bare tetragonal SrTiO3(001), TiO2-ended, ordered monolayer of the amine C8H19N (R-NH2 → RNH2*, R = octyl) by r2SCAN+rVV10 on rev-vdW-DF2 geometries (remark: not checked against measurements; a small difference, which magnifies errors) -> reaction energy per added molecule (on going from 3.30 to 4.95 per nm², negative if favourable) -1.5 eV
Si3N4 with an overlayer of SiO2, added Se atom (bonded to 1 N at 1.93 Å and 2 Si at 2.34 to 2.72 Å; 5.3 Å into the amorphous Si3N4 from the interface) at an N dangling bond (backed by two Si) with Se in place of the N (charge +2; 5.3 Å into the amorphous Si3N4 from the interface) in a stack by PBEsol ΔSCF on HSE06 geometries (remark: atoms' shifts narrowly missed their lab check; one small model of the interface; a final state kept from drawing electrons into an empty level) -> difference of the Se 3d binding energy from that of gaseous H2Se (the solid's counted from the valence band maximum of amorphous Si3N4, and the gas's from the vacuum level) -6.21 eV
a-InGaZnO (In:Ga:Zn = 2:1:3), O atom (bonded to 2 In, 1 Ga and 1 Zn at 1.94 to 2.42 Å), defect-free, quenched sample 4 by DFT (r2SCAN) (remark: such values missed their lab check; a learned potential made the glass) -> quadrupole coupling C_Q of ¹⁷O 2.06 MHz, field-gradient asymmetry η 0.78
AlN, Ti(Al)–Zn(Al) complex, charge -1, spin 1/2, about Cs symmetry, nucleus: Al with 4 N at 1.86 to 1.89 Å, 3.01 Å from the atom with the most spin, mean of 2 alike by PBEsol on HSE06 geometries (remark: the isotropic part lacks core polarization) -> isotropic ²⁷Al hyperfine coupling a 17.4 MHz, axial ²⁷Al hyperfine coupling b (A∥ = a + 2b) 0.64 MHz
restructured amorphous Si3N4 surface bearing NH2 and NH following uptake of 0.9 HCl per nm², 1.16 nm² cell by r2SCAN+rVV10 (remark: a rebuilt layer, which a real surface needn't reach; one patch of a glass that a learned potential made; the starting surface has a lower form) -> mean Bader charge (added H bonded to 1 N) 0.43 e
rock-salt PbSe, Ge(Pb) defect, with the pure elements as reservoirs by hybrid DFT (HSE06) (remark: not checked against measurements) -> formation energy with Fermi level in mid gap 1.03 eV, most stable charge with Fermi level in mid gap 0.00 e, formation energy with Fermi level at valence band top (charge 0) 1.03 eV
a-InGaZnO (In:Ga:Zn = 1:2:1), O atom (bonded to 1 In and 2 Ga; 3.08 Å from the defect) at an O vacancy holding one H (charge -1; as H on metal; the missing O was bonded to 1 In, 1 Ga and 1 Zn; nearest metals Ga at 1.6 Å, Zn at 1.7 Å, In at 2.5 Å, Zn at 3.2 Å and Ga at 3.2 Å) by DFT (r2SCAN) (remark: not checked against measurements; a learned potential made the glass; metals trap two of the electrons, and in HSE06 such forms are almost never as stable as charge +1; without the cell's charged background, about 0.2 eV higher per unit of positive charge; with the core hole its sign may differ) -> initial-state O 1s binding-energy shift (relative to its element's mean in the defect-free film) 0.43 eV, initial-state O 1s binding-energy shift (relative to the same atom without the defect) -0.03 eV
O vacancy near the interface of a SiO2 layer on the polar faces of GaN, 1.2 Å into the amorphous SiO2 from interface 1, the Ga face, (0001), of GaN against SiO2, total charge 0, reaction: the O vacancy + H2 → 2 H on its cations by HISS (remark: one path at one site in one model; not checked against measurements) -> forward barrier 1.55 eV, reverse barrier 2.83 eV, reaction energy (final less initial state) -1.28 eV